DFT results

GeS₂ (germanium disulphide) (No. 72), biaxially strained by -1.2% in the (001) plane by r2SCAN+D3(BJ) -> hole mass (harmonic mean over directions) 1.722 m_e, energy relative to the unstrained cell 0.595 meV/atom, mean in-plane stress, positive in tension -0.320 GPa
TlCl (thallium monochloride) (No. 216) by r2SCAN -> hole mass (harmonic mean over directions) 1.658 m_e; vs experiment: TlCl (phase not stated): hole mass = 0.98 m_e (transverse, polaron mass, 100 ellipsoid, at 5 K or lower, cyclotron resonance)
InBN₂ (No. 156) by PW91 -> hole mass (harmonic mean over directions) 0.391 m_e
NaLi₃C₂O₆ (No. 12), under 12 GPa pressure by PBE (remark: doubtful) -> hole mass (harmonic mean over directions) 1.975 m_e
GaBP₂ (No. 24) by PBE+D3(BJ) -> hole mass (harmonic mean over directions) 0.330 m_e
HfSiO₄ (hafnium(IV) silicate) (No. 164) by PBEsol -> hole mass (harmonic mean over directions) 1.340 m_e
CdSn3O4 (Cm), on the lattice of CdZn3O4 by PW91 (remark: doubtful: the gap is so narrow that the bands may be inverted) -> hole mass (harmonic mean over directions) 0.808 m_e
Mo₂S₃Se (No. 164), +3% shear, axes [11̄00] and [112̄0] by PBE+D3(BJ) -> hole mass (harmonic mean over directions) 0.850 m_e, energy relative to the unstrained cell 4.214 meV/atom, shear stress 2.515 GPa